Simulation summary

DFT-LDA gives As$_{2}$Ga$_{3}$P (P3m1) an electron effective mass of 0.06 m_e.
GGA-PBE gives NbO$_{6}$Pb$_{2}$Sn (Pmm2) a density of states within about 0.2 eV of the Fermi level of 0.133 states/eV per atom.